DFT results

[PET-OMAD-S (machine-learned potential)] B-type Sc2O3 (C2/m), +0.75% uniaxial strain along [001]: elastic strain energy = 0.574 meV atom⁻¹, uniaxial tensile stress (negative in compression) = 2.228 GPa
[PET-OMAD-S (machine-learned potential)] ordered BeZn0.5Hg0.5S2 (P-42m), (001) plane strained biaxially by -0.5%: elastic strain energy = 0.259 meV atom⁻¹, average in-plane stress (σxx + σyy)/2 (tensile > 0) = -0.492 GPa
[r²SCAN+rVV10] PtSnHfSe6 (R3), (0001) plane strained biaxially by -1.2%: elastic strain energy = 2.748 meV atom⁻¹, average in-plane stress (σxx + σyy)/2 (tensile > 0) = -1.490 GPa
[r2SCAN] K2HgSiSe4 (I-42m), -2.4% uniaxial strain along [001]: elastic strain energy = 3.660 meV atom⁻¹, uniaxial tensile stress (negative in compression) = -1.760 GPa
[WC] fluorite CaF2, under uniaxial strain of +1% in the [110] direction: elastic strain energy = 0.388 meV atom⁻¹, uniaxial tensile stress (negative in compression) = 0.962 GPa
[LDA] ordered Al0.5Ga0.5N (R3m), (0001) plane strained biaxially by -1.6%: elastic strain energy = 9.104 meV atom⁻¹, average in-plane stress (σxx + σyy)/2 (tensile > 0) = -8.312 GPa
[rigid-ion Morse (force field)] ordered Sn0.5Ge0.5O2 (Cmmm), ε_biax = +3% in the (001) plane, all other strains zero: elastic strain energy = 31.01 meV atom⁻¹, average in-plane stress (σxx + σyy)/2 (tensile > 0) = 14.31 GPa
[GFN1-xTB (tight binding)] Ti2Ge5C7 (R3m), ε_biax = +2.4% in the (0001) plane, all other strains zero: elastic strain energy = 16.23 meV atom⁻¹, average in-plane stress (σxx + σyy)/2 (tensile > 0) = 8.394 GPa
[GAM] ordered In0.2Ga0.6Al0.2Sb (R3m), (0001) plane strained biaxially by +2%: elastic strain energy = 6.497 meV atom⁻¹, average in-plane stress (σxx + σyy)/2 (tensile > 0) = 1.620 GPa
[PBEsol] ThLi2K2O4 (C2/m), ε_biax = -2.25% in the (001) plane, all other strains zero: elastic strain energy = 7.465 meV atom⁻¹, average in-plane stress (σxx + σyy)/2 (tensile > 0) = -3.533 GPa
[vdW-DF-cx] Ta2O5 (Cmmm), (100) plane strained biaxially by +2.4%: elastic strain energy = 23.07 meV atom⁻¹, average in-plane stress (σxx + σyy)/2 (tensile > 0) = 10.84 GPa
[SevenNet-0 (machine-learned potential)] CuSrAsF (P4/nmm), shear strain of +1.12% between the [100] and [001] directions: elastic strain energy = 0.175 meV atom⁻¹, σ_shear = 0.269 GPa
[SevenNet-0 (machine-learned potential)] RuMgO4 (Pnc2), (001) plane strained biaxially by -0.8%: elastic strain energy = 0.768 meV atom⁻¹, average in-plane stress (σxx + σyy)/2 (tensile > 0) = -1.394 GPa
[PET-MAD-S 1.6 (machine-learned potential)] CsCl-type InPd, ε_biax = +2% in the (111) plane, all other strains zero: elastic strain energy = 11.04 meV atom⁻¹, average in-plane stress (σxx + σyy)/2 (tensile > 0) = 4.854 GPa
[GFN1-xTB (tight binding)] 2H-SiC (P63mc), -0.5% uniaxial strain along [11-20]: elastic strain energy = 0.313 meV atom⁻¹, uniaxial tensile stress (negative in compression) = -1.772 GPa
[PBEsol] Cs2CoS2F (P-3m1), +0.75% uniaxial strain along [0001]: elastic strain energy = 0.330 meV atom⁻¹, uniaxial tensile stress (negative in compression) = 0.669 GPa
[PBEsol] Ba2HFI2 (P-4m2), under uniaxial strain of -0.8% in the [110] direction: elastic strain energy = 0.284 meV atom⁻¹, uniaxial tensile stress (negative in compression) = -0.414 GPa
[PET-OMAD-S (machine-learned potential)] Sc2ZnAl (P4/mmm), +2% biaxial strain in the (110) plane: elastic strain energy = 7.535 meV atom⁻¹, average in-plane stress (σxx + σyy)/2 (tensile > 0) = 3.160 GPa
[r2SCAN] zinc-blende Si0.5Ge0.5, ε_biax = +3.6% in the (111) plane, all other strains zero: elastic strain energy = 34.00 meV atom⁻¹, average in-plane stress (σxx + σyy)/2 (tensile > 0) = 6.651 GPa
[r²SCAN+SOC] Nb2HfN (P4/nmm), (001) plane strained biaxially by +1%: elastic strain energy = 2.878 meV atom⁻¹, average in-plane stress (σxx + σyy)/2 (tensile > 0) = 2.874 GPa
[PBEsol+D3(BJ)] AlBAs2 (P-4m2), +0.75% biaxial strain in the (001) plane: elastic strain energy = 1.046 meV atom⁻¹, average in-plane stress (σxx + σyy)/2 (tensile > 0) = 1.296 GPa
[PET-MAD-S 1.6+D3(BJ) (machine-learned potential)] ordered Mg0.25Hg0.25Zn0.5S (R3m), (0001) plane strained biaxially by +1.2%: elastic strain energy = 2.185 meV atom⁻¹, average in-plane stress (σxx + σyy)/2 (tensile > 0) = 1.335 GPa
[LDA] ZnTe (P6422), uniaxial strain ∥ [0001]: +2.25%, transverse dimensions constant: elastic strain energy = 3.910 meV atom⁻¹, uniaxial tensile stress (negative in compression) = 2.231 GPa
[MACE-MPA-0+D3(BJ) (machine-learned potential)] orthorhombic AgCNS, (001) plane strained biaxially by -2%: elastic strain energy = 1.348 meV atom⁻¹, average in-plane stress (σxx + σyy)/2 (tensile > 0) = -0.504 GPa